phonons alone in PBEsol, with the spins held in order, at 300 K run on hexagonal Ni3MnSc2 [P63/mmc, No. 194] finished: phonon-limited mean free path of electrons at 300 K = 6.6 nm, phonon-limited resistivity at 300 K = 30.26 μΩ cm
HSE06+D3 run on orthorhombic Zr3O3N2 [Cmcm, No. 63] finished: magnetic moment = 0.00 μB/atom
r²SCAN run on hexagonal Al3PdNb2 [P63/mmc, No. 194] finished: volume = 15.6 Å³/atom
the Bethe-Salpeter equation for an X-ray absorption spectrum (on r2SCAN's bands) run on monoclinic Sn2Mg2AsP3 [C2, No. 5] (remark: at one of P's 2 sites) finished: cross-section at the first peak of the P K edge by the Bethe-Salpeter equation = 0.25 Mb
r2SCAN+U run on tetragonal Mn5MgO8 [I-4m2, No. 119] finished: shear modulus = 55 GPa, Young's modulus = 146 GPa
an independent-particle absorption spectrum (r2SCAN+U, shifted to HSE06's gap) run on TbCrTeO6 [P-31c], gap: HSE06, wavelength: 193, thickness: 500 (remark: 4f levels left out) finished: calculated height of the onset of absorption above the band gap = 0.30 eV, refractive index at 193 nm = 2.69, birefringence at 193 nm = 0.490
r²SCAN run on orthorhombic CdCa3O4 [Cmmm, No. 65] finished: lattice thermal conductivity in its best direction at 300 K by the Boltzmann equation in r2SCAN = 11.41 W/(m K)
r2SCAN+rVV10, with independent particles run on tetragonal Ru2Ta [I4/mmm, No. 139] finished: film's extinction coefficient k at 365 nm = 4.23, film's refractive index n at 365 nm = 3.07
r2SCAN+rVV10 run on tetragonal Sn3Y2Sb [I41/amd, No. 141] finished: magnetic moment = 0.00 μB/atom
r²SCAN run on orthorhombic Al2ZnPt5 (221) [Cmmm, No. 65] finished: work function = 5.14 eV
PBEsol run on orthorhombic Zn3Y2 [Cmcm, No. 63] finished: magnetic moment = 0.00 μB/atom
r²SCAN run on PrAu2In4 [Pnma], (100) surface finished: surface energy = 0.78 J/m2
r2SCAN+rVV10 run on monoclinic In3AsP2 [Cc, No. 9] finished: density = 5.06 g/cm³, energy above competing phases = 2 meV/atom, cohesive energy = 3.37 eV/atom
rev-vdW-DF2 run on Pb2La4ICl2 [P-3m1] finished: density = 6.41 g/cm³, energy above competing phases = 92 meV/atom, states at Fermi level = 0.33 per eV per atom
isotropic Eliashberg theory in r2SCAN run on tetragonal GaIn2 [I4/mcm, No. 140] finished: superconducting temperature by isotropic Eliashberg theory in r2SCAN, with any correction for spin-orbit coupling = 5.9 K
r²SCAN run on cubic Ga2Sc6N [Fm-3m, No. 225] finished: width of the clear window above the lowest plasmon = 0.00 eV, width of the hyperbolic range of photon energy = 0.00 eV, chroma C* = 11, lightness L* = 74, redness a* = 11, yellowness b* = 0.0
r²SCAN run on tetragonal In4ScLa3 [P4/mmm, No. 123] finished: shear modulus = 25 GPa, Young's modulus = 65 GPa
Boltzmann equation in r2SCAN run on stannite ZnCu2GeSe4 [I-42m, No. 121] finished: share of the lattice thermal conductivity that is tunnelling between modes at 300 K by the Boltzmann equation in r2SCAN = 2.00 %, mean width of the phonons, as a share of their frequency, at 300 K by the Boltzmann equation in r2SCAN = 2.30 %
AMSET without the carriers' screening of phonons (r2SCAN's bands fitted to HSE06's, with spin-orbit coupling) run on orthorhombic Y2Se2S [Immm, No. 71] finished: mobility of holes at 600 K by AMSET = 13 cm²/(V s), peak power factor with holes at 600 K by AMSET = 2.8 μW/(cm K²), Seebeck coefficient with 10¹⁹ holes per cm³ at 600 K by AMSET = 295 μV/K, peak figure of merit with holes at 600 K for an assumed lattice = 0.14, mobility of holes at 600 K by AMSET along the second-best axis = 11 cm²/(V s), rate at which polar phonons scatter holes in the pure crystal at 600 K = 244.7 per ps
r²SCAN run on orthorhombic BaSiO3 [Pnma, No. 62] finished: density = 4.41 g/cm³, cohesive energy = 6.27 eV/atom [measured: BaSiO3 (orthorhombic, P212121): density 4.399 g/cm³ (298 K)]
r²SCAN run on Sr3CuNb2O9 [C2/m] finished: largest atomic moment = 0.70 μB, magnetisation = 0.00 T, lead of parallel spins over the best other order = -3 meV per magnetic atom
r²SCAN run on tetragonal NiNbSi2 [P4/nmm, No. 129] finished: formation energy = -0.59 eV/atom
r2SCAN+rVV10 run on orthorhombic BiCs5O [Immm, No. 71] finished: volume = 43.0 Å³/atom
r²SCAN run on trigonal Cr2NaRb3O8 [P-3m1, No. 164] finished: shear modulus = 18 GPa, Young's modulus = 46 GPa